Computed values

r²SCAN predicts that Be diffusion via vacancies in HfN (Fm-3m, #225) (on Hf's site, paired with a vacancy of Hf) has a Bader charge of Be in the lowest-energy configuration of 1.67 e, a magnetic moment of the beryllium atom in the minimum-energy configuration of 0 μB, a relaxation volume Ω_rel of the lowest-energy state of -4.5 Å³ and a minimum Be-N distance in the ground state of 1.59 Å.
r²SCAN gives decohesion at a (100) layer of beryllium atoms substituting for copper in Cu (Fm-3m, #225) (3.92 Be per nm² or 1 per 4 primitive cells of the plane, neutral cell, cut between atomic planes 1.79 Å apart, with Be on the relaxed surface after cleaving) a QTAIM atomic charge q(Be) of 1.19 e, a shortest beryllium-copper distance of 2.308 Å and a vertical position of Be with respect to the outermost host atom (positive outward) of -0.25 Å.
r²SCAN gives Be replacing Ti (Be_Ti) in TiB2 (P6/mmm, #191) a QTAIM atomic charge q(Be) of 1.69 e, a Be magnetic moment of 0 μB, a V_rel of -1.8 Å³, a shortest beryllium-boron distance of 2.06 Å and a shortest beryllium-titanium distance of 2.62 Å.
r²SCAN predicts that a complex of Li replacing Be and F replacing O (Li_Be–F_O) in wurtzite BeO (P63mc, #186) (charge 0) has a mean Bader charge per atom for 3 Be atoms lying 2.2 Å from the defect center of 1.73 e, a Bader charge of one O atom 2.2 Å from the defect center of -1.69 e, a mean Bader charge per atom for 2 O atoms lying 2.3 Å from the defect center of -1.69 e, a mean Bader charge per atom for 2 Be atoms lying 2.8 Å from the defect center of 1.72 e, a mean Bader charge per atom for 2 O atoms lying 3.2 Å from the defect center of -1.72 e and a mean Bader charge per atom for 2 O atoms lying 3.4 Å from the defect center of -1.72 e.
r²SCAN predicts that interstitial Be diffusion in Mo3Si (Pm-3n, #223) has a Bader charge on Be at the saddle point of 1.16 e, a m_Be at the TS of 0 μB, a relaxation volume at the saddle point of 11.7 Å³, a minimum Be-Si distance at the transition state of 2.03 Å and a minimum Be-Mo distance at the transition state of 2.05 Å.
r²SCAN gives a complex of F replacing N and Be replacing Ga (F_N–Be_Ga) in GaN (charge +1, atom: Be with 3 N at 1.70 to 1.71 Å, part of the defect) a Be Bader charge q (ground state) of 1.70 e.
r²SCAN predicts that Be replacing Ni (Be_Ni) in Ni2Si (Pnma, #62) (the lowest of the inequivalent sites) has a QTAIM atomic charge q(Be) of 1.57 e, a Be magnetic moment of 0 μB, a V_rel of -1.0 Å³, a shortest beryllium-nickel distance of 2.30 Å and a shortest beryllium-silicon distance of 2.43 Å.
r²SCAN gives a complex of Cl replacing C and Be replacing Si (Cl_C–Be_Si) in 4H-SiC (P63mc, #186) (4H polytype, charge +1, on the C site with 4 Si at 1.89 Å and the Si site with 4 C at 1.89 to 1.90 Å, atom: Be with 3 C at 1.80 to 1.81 Å and 1 Cl at 2.25 Å, part of the defect) a Be Bader charge q (ground state) of 1.64 e.
r²SCAN predicts that interstitial Be diffusion in Ta4N5 (I4/m, #87) has a Bader charge on Be at the saddle point of 1.74 e, a m_Be at the TS of 0 μB, a relaxation volume at the saddle point of 10.0 Å³ and a minimum Be-N distance at the transition state of 1.70 Å.
r²SCAN predicts that Be diffusion via vacancies in OsAl (Pm-3m, #221) (on Al's site, paired with a vacancy of Al) (remark: in the lowest pair an atom of Os has filled the Al vacancy and left its own site empty) has a Bader charge of Be in the lowest-energy configuration of 1.59 e, a magnetic moment of the beryllium atom in the minimum-energy configuration of 0 μB, a relaxation volume Ω_rel of the lowest-energy state of -5.0 Å³, a minimum Be-Os distance in the ground state of 2.47 Å and a minimum Be-Al distance in the ground state of 2.95 Å.